Computed values

optB88-vdW//rev-vdW-DF2 gives the reaction C2H2* → CHC* + H* on Ru/Si-terminated CsCl-type RuSi(110) precovered with 9.3 SiCl per nm² (0.97 nm² cell) (remark: the same calculation in rev-vdW-DF2 missed its lab check on clean surfaces' barriers; the layer has a lower arrangement that the search missed; the surface itself rearranges; the layer rearranges into a lower form than its reference; the top lies below the separated reactants or products) an energy of the transition state less that on the clean surface, both relative to the gas of 0.55 eV.